Relaxed structures from a DFT study of the reaction O-Sn(NMe2)3* + O → O-SnO(NMe2)2* + NMe2 (ligand's substitution by a radical; following O-H* + Sn(NMe2)4 → O-Sn(NMe2)3* + HNMe2; the grafted Sn is bonded to one O and one OH of the surface) on hydroxylated rutile SnO2(110), with 4.7 terminal OH and 4.7 bridging OH per nm²

They can include metastable forms and reference structures, such as a clean host or a free molecule. Learned potentials proposed many of the starting structures, and made any amorphous part.

A slab (C4H35N2O109Sn49, net moment 1 μB), relaxed in r2SCAN+rVV10 with the first 90 atoms held:
199
Lattice="11.7086 0 0 4.0184 10.9974 0 0 0 32.5" pbc="T T F"
H 0.828 0.143 6.003
H 3.453 1.976 6.006
H 6.062 3.806 6
H 8.692 5.643 6.003
H 11.317 7.475 6.007
H 13.927 9.304 6.001
O 2.922 1.295 6.444
O 5.537 3.125 6.444
O 8.164 4.962 6.444
O 10.786 6.794 6.445
O 13.402 8.622 6.445
O 4.319 10.459 6.444
H 6.565 1.755 6.693
H 9.187 3.588 6.692
H 11.807 5.422 6.694
H 2.718 7.256 6.695
H 5.341 9.089 6.694
H 7.963 10.921 6.693
O 7.095 1.01 7.107
O 9.716 2.843 7.107
O 12.337 4.676 7.109
O 3.249 6.51 7.108
O 5.871 8.343 7.108
O 8.492 10.176 7.108
O 9.669 0.12 8.24
O 12.29 1.953 8.241
O 3.202 3.786 8.242
O 5.824 5.618 8.24
O 8.445 7.452 8.241
O 11.066 9.284 8.242
Sn 2.659 1.777 8.392
Sn 5.279 3.61 8.392
Sn 7.901 5.443 8.391
Sn 10.522 7.275 8.392
Sn 13.143 9.109 8.392
Sn 4.056 10.942 8.392
Sn 8.5 1.793 8.464
Sn 11.122 3.626 8.466
Sn 2.034 5.459 8.466
Sn 4.655 7.292 8.465
Sn 7.277 9.125 8.466
Sn 9.898 10.958 8.466
O 4.719 1.633 8.638
O 7.339 3.466 8.635
O 9.961 5.299 8.638
O 12.582 7.132 8.638
O 3.494 8.965 8.635
O 6.116 10.798 8.637
O 7.262 0.776 9.745
O 9.883 2.609 9.745
O 12.504 4.442 9.746
O 3.417 6.274 9.746
O 6.038 8.107 9.745
O 8.659 9.94 9.746
O 11.658 0.071 10.449
O 5.192 3.738 10.449
O 7.813 5.57 10.449
O 2.571 1.904 10.45
O 10.434 7.403 10.45
O 13.056 9.236 10.45
Sn 1.314 0.911 11.747
O 5.114 1.058 11.712
Sn 3.936 2.744 11.747
O 7.735 2.891 11.712
Sn 6.556 4.577 11.747
O 10.356 4.724 11.713
Sn 9.178 6.41 11.747
O 12.977 6.557 11.713
Sn 11.799 8.243 11.747
O 3.89 8.39 11.713
Sn 14.42 10.076 11.748
O 6.511 10.223 11.714
Sn 7.173 0.904 11.802
Sn 9.794 2.737 11.802
Sn 12.415 4.57 11.802
Sn 3.328 6.403 11.802
Sn 5.949 8.236 11.802
Sn 8.57 10.069 11.802
O 9.226 0.759 11.857
O 11.847 2.592 11.857
O 2.76 4.425 11.858
O 5.381 6.258 11.858
O 8.002 8.091 11.858
O 10.623 9.924 11.857
O 2.657 1.782 13.054
O 5.278 3.615 13.054
O 7.899 5.448 13.054
O 10.52 7.28 13.054
O 13.141 9.114 13.054
O 4.054 10.947 13.054
O 7.116 0.972 13.848
O 9.745 2.812 13.844
O 12.366 4.643 13.849
O 3.275 6.47 13.847
O 5.9 8.307 13.845
O 8.526 10.142 13.851
O 9.646 0.165 15.041
O 12.261 1.996 15.046
O 3.172 3.829 15.048
O 5.795 5.664 15.043
O 8.421 7.498 15.04
Sn 11.695 0.018 15.106
Sn 8.465 1.844 15.139
Sn 2.606 1.85 15.098
Sn 5.227 3.684 15.094
Sn 7.85 5.52 15.096
Sn 4.617 7.342 15.147
Sn 10.473 7.351 15.1
Sn 7.248 9.179 15.145
Sn 13.095 9.187 15.11
O 11.04 9.33 15.056
Sn 5.841 0.011 15.174
O 4.665 1.697 15.181
O 7.288 3.532 15.19
Sn 11.089 3.681 15.153
O 9.909 5.364 15.187
Sn 13.706 5.511 15.16
O 12.531 7.2 15.195
O 3.446 9.031 15.188
O 6.063 10.86 15.196
O 7.23 0.841 16.445
O 9.835 2.671 16.439
O 5.992 8.185 16.434
O 12.444 4.523 16.459
O 3.352 6.365 16.454
O 8.59 10.013 16.472
O 5.133 3.811 17.141
O 7.763 5.661 17.149
O 11.616 0.142 17.175
O 2.514 1.963 17.152
O 10.389 7.48 17.157
O 13.033 9.313 17.174
O 5.076 1.135 18.189
O 7.685 2.952 18.24
O 10.285 4.783 18.247
O 12.926 6.619 18.298
O 3.865 8.467 18.272
Sn 1.284 0.969 18.448
Sn 3.9 2.794 18.423
Sn 6.523 4.621 18.409
Sn 9.146 6.469 18.434
Sn 11.775 8.301 18.439
O 6.447 10.259 18.365
Sn 7.12 0.976 18.497
Sn 9.738 2.807 18.482
Sn 12.355 4.65 18.523
Sn 3.271 6.468 18.517
Sn 5.9 8.276 18.47
Sn 14.415 10.13 18.483
Sn 8.522 10.158 18.549
O 2.717 4.46 18.649
O 5.346 6.276 18.587
O 9.201 0.801 18.686
O 11.811 2.643 18.673
O 7.97 8.138 18.702
O 10.603 9.967 18.655
O 2.726 1.728 19.792
O 5.314 3.579 19.779
O 7.909 5.423 19.783
O 10.549 7.25 19.791
O 13.185 9.065 19.807
O 4.121 10.958 19.833
H 3.361 0.973 20.147
H 5.849 2.827 20.18
H 8.434 4.674 20.191
H 11.077 6.493 20.201
H 13.714 8.311 20.222
O 6.84 1.454 20.447
O 9.411 3.273 20.443
O 8.365 10.828 20.434
O 11.937 5.059 20.465
O 2.963 6.91 20.452
O 5.527 8.34 20.492
H 11.217 4.464 20.722
H 6.194 0.819 20.808
H 8.783 2.633 20.814
H 3.806 7.221 20.814
H 6.359 8.36 21.019
H 7.774 10.327 21.135
H 11.078 2.074 21.473
Sn 5.005 10.229 21.554
H 9.757 0.116 21.742
O 6.785 9.872 22.128
H 12.205 3.278 22.153
C 11.764 2.284 22.288
N 1.083 1.297 22.368
N 15.022 9.565 22.424
H 12.948 9.787 22.542
H 2.786 2.437 22.587
C 13.852 10.406 22.569
C 2.233 1.668 23.144
H 11.193 2.304 23.229
H 2.873 0.799 23.288
H 14.265 7.814 23.286
H 4.321 7.934 23.288
C 3.398 8.506 23.412
H 13.845 10.967 23.517
H 1.927 2.12 24.095
H 3.372 8.889 24.442
